First-principles data

BN (space group F-43m), C on B's site, charge -1, C relaxed off the site / HSE06 (partly with r2SCAN force constants) + T-matrix (remark: not checked against measurements; the defect's scattering is probably a little low; a charged defect's resonance can depend on the cell's size) / lowest resonant phonon-scattering frequency (sharp or broad, from the scattering phase shifts): 12 THz